Formula	Space group	Theory	Remark	Result
As5 Zr4	P6_3/mmc	r2SCAN	-	volume per atom 21.9 Å^3/atom
C4 Ti4 W1	I4/m	r2SCAN	-	incompressibility 237 GPa
Bi4As2S3	P-3m1	HSE06	-	theoretical direct gap E_g^dir 1.09 eV
K2MgIr8Al5Ge2	I4/mmm	r²SCAN+rVV10	-	modulus of rigidity 42 GPa; Young's modulus E 101 GPa
LiRh3Ga2	P-6m2	r2SCAN	-	net spin moment 0.00 μB/atom
Pr1 Ru1 Si1	P4/nmm	PBEsol	-	formation energy from the elements -0.77 eV atom⁻¹
Mg2 N5 Zr3(100)	C2/m	r2SCAN	-	workfunction 2.48 eV
Co1 Cu6 Sb2 Sn6	P-3m1	r2SCAN	-	modulus of rigidity 28 GPa; Young's modulus E 76 GPa
Ba1 Pt5	P6/mmm	r2SCAN	-	formation energy from the elements -0.57 eV atom⁻¹
CsTi2Nb4Sb6	C2/m	r²SCAN+rVV10	-	net spin moment 0.00 μB/atom
O13 Pb5 V3	P-1	r²SCAN+U	-	incompressibility 59 GPa
Ag3 B1 Fe2	P2_1/m	r2SCAN	the magnetic order is undecided	maximum atomic magnetic moment μ_max 2.61 μB; magnetization 0.00 T; absolute DOS spin polarization at E_F 0.00 %; E(lowest non-FM order) − E(FM) -2 meV per magnetic atom